Simulation summary

Formula & Space group & Case & Functional & Remark & Result \\
\hline
Li$_2$TaSbO$_6$ & R$\bar{3}$ & - & MACE-MPA-0 (machine-learned potential) & - & K$_0$ 136 GPa \\
hafnium trialuminide (HfAl$_3$) & C2/m & Zn-on-Al substitution (Zn$_{Al}$) (site 1 of 3), 1 out of 24 & PET-OMat-S (machine-learned potential) & - & substitution energy E$_{sub}$ 0.2 eV \\
Sc2InGaO6 & R3 & neutral Ga-on-In antisite, 40-atom cell, from the pure elements & GGA-PBE & doubtful: it includes the strain energy of another functional's geometry & formation enthalpy -0.9 eV \\
tetragonal WSi2 & I4/mmm & (001) surface, 15.7 Å film & GGA-PBE & - & DOS near E$_F$ (about ±0.2 eV) 0.384 states/eV per atom \\
ZrO2 & Pnma & (010) surface, 3.4 Å film & GGA-PBEsol & - & mean nearest-neighbor separation 1.955 angstrom; extent of the slab's atomic coordinates along the surface normal 2.546 angstrom; shortest interatomic distance 1.901 angstrom \\
InAlO$_3$ & Cc & - & RPBE & - & computed energy band gap 2.4 eV \\
TaNb$_2$AlCN$_3$ & Pmm2 & - & r²SCAN & - & average bond length from Ta to its 6 closest atoms 2.260 angstrom \\
W$_2$S$_3$Se & Pm & 2D form, N = 3 layers & PBE+D3(BJ) & - & cleavage energy 0.6 J/m² \\